compound, space group, system, functional, remark, result
wurtzite InP, -, (112̄0) in-plane biaxial strain of -0.8%, DFT (r2SCAN), -, strain energy per atom 1.349 meV per atom; average in-plane stress (σ_xx + σ_yy)/2 (tensile > 0) -1.041 GPa
Zr₂VAl₃, R3̄m, -2.4% axial strain in the [0001] direction, hybrid DFT (HSE06), doubtful, strain energy per atom 7.177 meV per atom; axial stress under uniaxial loading (tensile positive) -5.509 GPa
ZrSe₂, R3̄m, (0001) in-plane biaxial strain of -1.5%, PET-OMat-S+D3(BJ) (machine-learned potential), -, strain energy per atom 4.449 meV per atom; average in-plane stress (σ_xx + σ_yy)/2 (tensile > 0) -1.902 GPa
ZnInAlS₄, I4̄, (100) in-plane biaxial strain of +3%, DFT (PBEsol), -, strain energy per atom 6.932 meV per atom; average in-plane stress (σ_xx + σ_yy)/2 (tensile > 0) 1.609 GPa
Ge₂N₂O, Cmc2₁, -2% axial strain in the [010] direction, DFT (PBEsol), -, strain energy per atom 2.326 meV per atom; axial stress under uniaxial loading (tensile positive) -2.655 GPa
FrBe₂BO₃F₂, R32, (0001) in-plane biaxial strain of -2%, DFT (PBEsol), -, strain energy per atom 7.871 meV per atom; average in-plane stress (σ_xx + σ_yy)/2 (tensile > 0) -4.598 GPa
RuNiAgAl₂, I4mm, "+2.25% biaxial strain parallel to (001), zero out-of-plane strain", r²SCAN+rVV10, -, strain energy per atom 15.82 meV per atom; average in-plane stress (σ_xx + σ_yy)/2 (tensile > 0) 7.941 GPa
LaYO₄, P1, (010) in-plane biaxial strain of +4.5%, TM, -, strain energy per atom 29.15 meV per atom; average in-plane stress (σ_xx + σ_yy)/2 (tensile > 0) 7.169 GPa
Hf2S, P63/mmc, "+2.4% biaxial strain in the (10-10) plane, other dimensions held", DFT (r2SCAN), -, strain energy per atom 22.69 meV per atom; average in-plane stress (σ_xx + σ_yy)/2 (tensile > 0) 7.336 GPa
Ni₃In, P6₃/mmc, "uniaxial [11̄00] strain of -2.4%, laterally clamped", HISS, doubtful, strain energy per atom -6.476 meV per atom; axial stress under uniaxial loading (tensile positive) -2.905 GPa
BiSeBr, P6₃mc, "+2.25% biaxial strain parallel to (0001), zero out-of-plane strain", r²SCAN+D3(BJ), -, strain energy per atom 7.356 meV per atom; average in-plane stress (σ_xx + σ_yy)/2 (tensile > 0) 1.581 GPa
Ba₂AlTaO₆, Fm3̄m, +0.5% axial strain in the [001] direction, DFT (r2SCAN), -, strain energy per atom 0.142 meV per atom; axial stress under uniaxial loading (tensile positive) 0.906 GPa
ordered Cd₀.₂₅Zn₀.₇₅O, P4̄m2, -1% axial strain in the [001] direction, DFT (PBEsol), -, strain energy per atom 0.188 meV per atom; axial stress under uniaxial loading (tensile positive) -0.463 GPa
ordered Si₀.₅Ge₀.₅, R3̄m, (112̄0) in-plane biaxial strain of +2%, Tersoff (force field), -, strain energy per atom 9.548 meV per atom; average in-plane stress (σ_xx + σ_yy)/2 (tensile > 0) 3.486 GPa
2H-WSe₂, P6₃/mmc, (0001) in-plane biaxial strain of +1.5%, PET-OMat-S+D3(BJ) (machine-learned potential), -, strain energy per atom 6.064 meV per atom; average in-plane stress (σ_xx + σ_yy)/2 (tensile > 0) 3.175 GPa
PbCdSnS₃, P3m1, (0001) in-plane biaxial strain of +1.5%, SevenNet-0 (machine-learned potential), -, strain energy per atom 2.424 meV per atom; average in-plane stress (σ_xx + σ_yy)/2 (tensile > 0) 1.055 GPa
B4 ZnO, -, +2% axial strain in the [112̄0] direction, DFT (r2SCAN), -, strain energy per atom 1.713 meV per atom; axial stress under uniaxial loading (tensile positive) 2.334 GPa
cubic ZnSe, -, -3% axial strain in the [001] direction, Stillinger-Weber (force field), -, strain energy per atom 3.906 meV per atom; axial stress under uniaxial loading (tensile positive) -1.811 GPa
δ-WN, -, "[0001], [11̄00] shear strain component = +1.5%", PET-OMat-S (machine-learned potential), -, strain energy per atom 0.381 meV per atom; shear component of the stress tensor 1.116 GPa
Ta₂O₅, Cmmm, "[100], [010] shear strain component = +1.8%", DFT (PBEsol), -, strain energy per atom 0.155 meV per atom; shear component of the stress tensor 0.208 GPa
Ga4Se3S, P63mc, -1.2% biaxial strain in the (0001) plane, rVV10, -, strain energy per atom 2.458 meV per atom; average in-plane stress (σ_xx + σ_yy)/2 (tensile > 0) -1.349 GPa
Ca₃GaO, Pm3̄m, (001) in-plane biaxial strain of +0.8%, DFT (r2SCAN), "doubtful: the k-mesh, or the interpolation on it, may be too coarse", strain energy per atom 0.813 meV per atom; average in-plane stress (σ_xx + σ_yy)/2 (tensile > 0) 0.731 GPa
SrHOI, P6₃mc, "-3% biaxial strain parallel to (0001), zero out-of-plane strain", DFT (PBEsol), -, strain energy per atom 11.70 meV per atom; average in-plane stress (σ_xx + σ_yy)/2 (tensile > 0) -3.058 GPa
SnSb₂S₂Te₂, R3m, "uniaxial [11̄00] strain of +2.4%, laterally clamped", DFT-LDA, -, strain energy per atom 4.305 meV per atom; axial stress under uniaxial loading (tensile positive) 2.152 GPa